DFT results

* Cl transport along the Σ11 (332)/[1-10] symmetric tilt grain boundary in face-centred cubic Cu: RPBE (remark: the same calculation in r2SCAN missed its lab check) segregation energy relative to the most stable site in bulk Cu (negative = favourable) -0.82 eV